First-principles data

## InGa2P3 (space group Imm2), temperature: 300
r2SCAN+rVV10 results
lattice thermal conductivity along [001] at 300 K obtained by solving the BTE with r2SCAN force constants: 47.38 W/m-K